Computed values

Task: estimate the r2SCAN+rVV10+SOC result for orthorhombic BPd (#63).
Answer: volume 10.3 A^3/atom

Task: estimate the PBEsol result for tetragonal Ag2CuMo2 (#107) (under an applied pressure of 12 GPa) (remark: without LO-TO splitting).
Answer: highest phonon wavenumber at q = 0 (without LO–TO splitting) 259 1/cm

Q: What does WC give for In3Al2N4As (R3m) (remark: doubtful: it includes the strain energy of another functional's geometry)?
A: The ΔHf is -0.40 eV/atom.

Task: estimate the PBEsol result for VTa2NbC4 (P4/mmm).
Answer: second-order elastic constant C33 735.2 GPa, second-order elastic constant C44 177.7 GPa, Voigt-Reuss-Hill Poisson ratio ν_VRH 0.223, longitudinal sound speed in the polycrystalline material 7.567 km/s, S-wave velocity of the polycrystalline material 4.520 km/s and θD from the mean sound velocity 679.9 K

Q: What does LDA give for tetragonal CuHfTi (#107)?
A: The electronic density of states near the Fermi level (within about 0.2 eV) is 0.632 states/eV per atom and the Fermi velocity averaged over the Fermi surface is 3.330 10⁵ m/s.

Task: estimate the HSE06 result for tetragonal CuPd4Si3 (#123) (remark: doubtful: it includes the strain energy of another functional's geometry).
Answer: ΔHf -0.43 eV/atom

Q: What does WC give for tetragonal NbO8VY2 (#82) (remark: doubtful: it includes the strain energy of another functional's geometry)?
A: The enthalpy of mixing ΔH_mix from the I41/a end members YNbO4 and YVO4 is 7.102 meV atom⁻¹.

Task: estimate the LDA result for trigonal Al3GaN2P2 (#156) ((0001) in-plane biaxial strain of +4.5%) (remark: without LO-TO splitting).
Answer: highest phonon wavenumber at q = 0 (without LO–TO splitting) 688 1/cm

Task: estimate the RPA@r2SCAN result for rhombohedral Al3InO8Zn2 (#166).
Answer: ΔHf -2.65 eV/atom

Task: estimate the HSE06 result for orthorhombic Ir3Li3Si2SnTi3 (#44) ((100) in-plane biaxial strain of +2.25%).
Answer: theoretical direct gap Eg,dir 1.800 eV, strain energy 15.09 meV atom⁻¹ and average in-plane stress (σxx + σyy)/2 (tensile > 0) 7.433 GPa

Task: estimate the PET-MAD-S 1.6 (machine-learned potential) result for tetragonal Ag2AlAu2 (#139) (remark: without LO-TO splitting).
Answer: highest phonon wavenumber at q = 0 (without LO–TO splitting) 259 1/cm

Q: What does PBEsol give for cubic Mg3NiO4 (#221) (under uniaxial strain of -1.5% in the [110] direction)?
A: The total magnetic moment per atom is 0.00 μB per atom.

Q: What does WC give for trigonal Ag2CsO8P2Sc (#164) (remark: doubtful: it includes the strain energy of another functional's geometry)?
A: The ΔHf is -2.02 eV/atom.

Task: estimate the EAM (force field) result for L12 AgPt3 (uniaxially strained by +2% along [110], zero transverse strain).
Answer: lowest zone-center optical phonon frequency (negative if imaginary) 89.69 1/cm

Q: What does HSE06 give for monoclinic Cu2Ga2SeTe3 (#5) ((001) in-plane biaxial strain of -2.4%)?
A: The lowest zone-center optical phonon frequency (negative if imaginary) is 56.77 1/cm.

Q: What does GW (G0W0 from HSE06) give for calcite (CCaO3) ((10-10) in-plane biaxial strain of +1.5%)?
A: The theoretical direct gap Eg,dir is 8.939 eV.